r²SCAN gives Fe4Co2PdNi [P4mm] a mean density of states in a window of roughly ±0.2 eV centred on EF of 0.614 states/eV per atom, a spin polarisation near the Fermi level of -60.27 % and a max. atomic spin moment ms of 3.116 μ_B.
DFT-LDA predicts that trigonal TaSnS₂Se₂ [P-3m1, #164] has a mean density of states in a window of roughly ±0.2 eV centred on EF of 0.396 states/eV per atom.